formula & system & method & remark & log10 of the defect's diffusivity in cm²/s (charge +1, at 100 °C) & log10 of the defect's diffusivity in cm²/s (charge +1, at 200 °C) & log10 of the defect's diffusivity in cm²/s (charge +1, at 300 °C) & log10 of the defect's diffusivity in cm²/s (charge +1, at 400 °C) \\
\hline
low-density amorphous InGaZnO4 (mass density 5.53 g/cm³) containing an H_i defect & N = 168 atoms, sample 6 & r2SCAN + transition-state theory & a learned potential made the glass; the activation energy is too high, to judge by measurements & -19.8 & -16.3 & -14.0 & -12.4 \\